First-principles data

Task: estimate the rVV10 result for Ca2ClFAt2 (space group P-4m2) (remark: doubtful: the cell and its end members may not have kept one structure).
Answer: enthalpy of mixing ΔH_mix from the P4/nmm end members CaFAt and CaClAt 93.07 meV atom⁻¹

Task: estimate the LDA result for Na2YScSe4 (space group P2/m).
Answer: heat of formation -1.7 eV atom⁻¹

Q: What does rev-vdW-DF2 give for Cs2TlTaSe4 (space group I-42m)?
A: The volume is 37 Å³ per atom.

Task: estimate the PBEsol result for SrLaAg2P2 (space group P-3m1).
Answer: volume 22 Å³ per atom

Task: estimate the HSE06 result for Co2TaAl3 (space group Cmmm).
Answer: volume 13 Å³ per atom

Task: estimate the mBJ result for BaZrSb2O8 (space group P-3m1).
Answer: electron effective mass 0.64 m_0

Q: What does GLLB-SC give for SnSi2 (space group I-4m2)?
A: The computed energy band gap is 0.6 eV.

Task: estimate the PBEsol+U result for Y6ZnGeN8 (space group P-42m).
Answer: computed energy band gap 0.4 eV

Task: estimate the r2SCAN result for ordered Sn0.25Si0.75 (space group Cmcm) (-3% isotropic strain within the (001) plane).
Answer: N(E) within ~0.2 eV of E_F 0.067 states/eV per atom, strain energy 21.74 meV atom⁻¹ and mean in-plane stress σ_∥ (positive = tensile) -5.129 GPa

Task: estimate the rev-vdW-DF2 result for In2AsN (space group P4/mmm) (remark: doubtful: the cell and its end members may not have kept one structure).
Answer: enthalpy of mixing ΔH_mix from the Fm-3m end members InN and InAs 424.6 meV atom⁻¹

Task: estimate the RS-DDH result for CuC2N3 (space group Cmcm).
Answer: computed energy band gap 3.9 eV

Task: estimate the LC-ωPBE result for RbMgAgTe2 (space group I-4m2) (constrained to the CsMgAgTe2 lattice).
Answer: computed energy band gap 6.8 eV